Within PBEsol, monoclinic ordered In<sub>0.6</sub>Al<sub>0.4</sub>P<sub>0.8</sub>Sb<sub>0.2</sub> (Cm) is found to have a calculated minimum direct band gap of 0.767 eV.
Within GLLB-SC, YGe2SbTe5 (P3m1) (+1.5% biaxial strain in the (0001) plane, other dimensions held) is found to have a calculated minimum direct band gap of 0.969 eV.
Within r2SCAN+rVV10, orthorhombic ordered Rb<sub>0.5</sub>K<sub>0.5</sub>AlH<sub>4</sub> (Cmmm) is found to have a calculated minimum direct band gap of 3.121 eV.
Within LDA, rhombohedral ordered KTa<sub>0.5</sub>Nb<sub>0.5</sub>O<sub>3</sub> (R3m) (-3% (11-20) biaxial strain) is found to have a calculated minimum direct band gap of 1.831 eV.